We ran r2SCAN-D4/SMD//B3LYP-D4 with 12 explicit outer waters on the reaction [TiO(H₂O)₅]²⁺ + C₅H₈O₂ ⇌ [Ti(C₅H₇O₂)(OH)(H₂O)₃]²⁺ + 2 H₂O in aqueous solution (ligand, in any protonation state: acetylacetonate) (remark: not checked against measurements, and ωB97M-V/SMD's mean absolute error on binding constants is 1.8 log units) and found that its logarithm of the equilibrium constant (log_10 K) at 25 °C is 9.6.
We ran r2SCAN-D4/SMD//B3LYP-D4 with 12 explicit outer waters on the aqueous equilibrium [TaO(OH)3(H2O)2] + H2PO2⁻ + H⁺ ⇌ [Ta(H2PO2)(OH)4(H2O)] + H2O (ligand, in any protonation state: hypophosphite) (remark: not checked against measurements, and ωB97M-V/SMD's mean absolute error on binding constants is 1.8 log units) and found that its logarithm of the equilibrium constant (log_10 K) at 25 °C is 5.4.
When the exchange equilibrium [HfF₄(OH)₂]^2- + HF <=> [HfF₅(OH)]^2- + H₂O in aqueous medium is calculated with PBE0-D3(BJ)/SMD//B3LYP-D4 with no outer waters (remark: not checked against measurements, and ωB97M-V/SMD's mean absolute error on binding constants is 8.1 log units), the logarithm of the equilibrium constant (log_10 K) at 25 °C is 11.6.
We ran ωB97M-V/C-PCM//B3LYP-D4 with no outer waters and a literature proton hydration energy on the aqueous-phase complexation reaction Ti(OH)₄(H₂O)₂ + HCO₃⁻ + H⁺ ⇌ Ti(HCO₃)(OH)₃(H₂O)₂ + H₂O (ligand, in any protonation state: carbonate) (remark: not checked against measurements, and ωB97M-V/SMD's mean absolute error on binding constants is 8.1 log units) and found that its logarithm of the equilibrium constant (log_10 K) at 25 °C is 9.8.